Rb<sub>2</sub>NaLi<sub>3</sub>H<sub>6</sub> (space group C2, monoclinic) by DFT-r2SCAN -> ⟨ε<sub>∞</sub>⟩ 3.028, direction-averaged n(0) 1.740
AgNb<sub>3</sub>O<sub>8</sub> (space group C2/c, monoclinic) by DFT-PBEsol -> ⟨ε<sub>∞</sub>⟩ 6.781, direction-averaged n(0) 2.604